DFT results

| Formula | Space group | System | Functional | Mean nearest-neighbour distance [Å] | Distance between the top and bottom atomic planes of the slab [Å] | Minimum nearest-neighbour distance [Å] |
|---|---|---|---|---|---|---|
| (100) Sn3O4 surface | Pbam | 18.2 Å thick | GGA-PBEsol | 2.109 | 16.60 | 2.044 |
| ZnMoO4 | P2/c | (110) surface, 3.6 Å film | HSE | 1.772 | 3.477 | 1.701 |